Simulation summary

[GGA-PBEsol] RbBaCl₃ (R3̄, rhombohedral): E_f = -2.32 eV atom⁻¹
[r²SCAN] Sr₃PbSn₂O₉ (P3̄m1, trigonal), at 8 gigapascals: calculated minimum direct band gap = 1.802 eV
[HSE] yttrium zirconate (Y₂Zr₂O₇) (Fd3̄m, cubic), +1.2% uniaxial strain parallel to [001]: calculated minimum direct band gap = 4.498 eV, E(ε) − E(0) = 1.475 meV atom⁻¹, axial stress under uniaxial loading (tensile positive) = 3.249 GPa
[GGA-PBEsol] CdMnSi (P4/nmm, tetragonal): electronic density of states near the Fermi level (within about 0.4 eV) = 0.486 states/eV per atom, largest local spin magnetic moment μ_spin = 1.847 μ_B